compound; symmetry; system; theory; ionization potential [eV]
carbon (C); Fd-3m, #227; (111) face, H-capped slab of thickness 16.4 Å; DFT (LDA); 3.70
Ga2PAs; -; (100)-oriented film, film thickness ca. 8 Å, Miller–Bravais indices {11-20} in the hexagonal parent, N substitution at the outermost As positions; DFT-PBE; 5.37